Crystal & System & Functional & Remark & Core-level Hf 4f7/2 binding-energy shift (relative to Hf bonded to 4 Cl in gaseous HfCl4) [eV] & Final-state (screening) part of the Hf 4f7/2 shift (relative to Hf bonded to 4 Cl in gaseous HfCl4) [eV] \\
\hline
bare hexagonal La2O3(0001) & Hf atom (in Cl3Hf; bonded to 3 Cl, and to 2 O of the surface) of the adsorbed product of the step HfCl4 → HfCl3* + Cl*, coverage 0.83 per nm² & r2SCAN ΔSCF on r2SCAN+rVV10 geometries & not checked against measurements; the product may have lower forms; a little less sure, as it converged slowly; less sure for a transition metal in a compound & -3.47 & -1.12 \\